Simulation summary

Q: What does rev-vdW-DF2+SOC give for chromium diarsenide (CrAs2) (C2/m, No. 12)?
A: The density of states within about 0.2 eV of the Fermi energy is 0.456 states/eV per atom.

When Mn3Ge (hexagonal, P63/mmc) is measured, the ordered moment is 2 μB (for Mn, neutron diffraction).
Q: What does HSE06 give for Mn3Ge (Pm-3m, No. 221)?
A: The density of states within about 0.2 eV of the Fermi energy is 0.391 states/eV per atom, the spin polarization near the Fermi level is -47.30 % and the largest on-site spin moment is 3.270 Bohr magnetons.

Task: estimate the r2SCAN result for a (1 0 0) slab of Ba3Ge4 (Immm, No. 71) (8.5 Å thin film).
Answer: density of states within about 0.2 eV of the Fermi energy 0.297 states/eV per atom

Q: What does LDA give for LaScRhSi2 (I-4m2, No. 119)?
A: The density of states within about 0.2 eV of the Fermi energy is 0.502 states/eV per atom.

Task: estimate the OFR2 result for the (100) surface of Hf2Zn (I4/mmm) (11.2 Å film).
Answer: density of states within about 0.2 eV of the Fermi energy 1.028 states/eV per atom

Q: What does PBEsol give for the (10-10) surface of Mg2Au4CuSn (R-3m) (5.3 Å film) (remark: doubtful)?
A: The density of states within about 0.2 eV of the Fermi energy is 0.392 states/eV per atom.

Q: What does LDA give for a (0 1 0) slab of ZrCuGa (Pnma, No. 62) (4.1 Å thin film)?
A: The density of states within about 0.2 eV of the Fermi energy is 0.954 states/eV per atom.

Q: What does LDA give for a (1 0 0) slab of In8Al (I4/mmm, No. 139) (10.1 Å thin film) (remark: doubtful)?
A: The density of states within about 0.2 eV of the Fermi energy is 0.460 states/eV per atom.

Task: estimate the BEEF-vdW result for Mg2Y2Cu (Ibam, No. 72).
Answer: density of states within about 0.2 eV of the Fermi energy 0.800 states/eV per atom

Task: estimate the HSE06 result for a (1 1 0) slab of FeCoPdNi (P4mm, No. 99) (5.4 Å thin film).
Answer: density of states within about 0.2 eV of the Fermi energy 0.321 states/eV per atom, spin polarization near the Fermi level -20.09 % and largest on-site spin moment 3.422 Bohr magnetons

Q: What does r²SCAN+SOC give for a (1 0 0) slab of Ti3Pd7 (C2/m, No. 12) (13.7 Å thin film) (remark: doubtful: the average over energy may be far from the value at the Fermi level itself, and can even change the other way)?
A: The density of states within about 0.2 eV of the Fermi energy is 0.703 states/eV per atom.

Q: What does HSE06 give for SrPtZn (P-62m, No. 189)?
A: The density of states within about 0.2 eV of the Fermi energy is 0.233 states/eV per atom.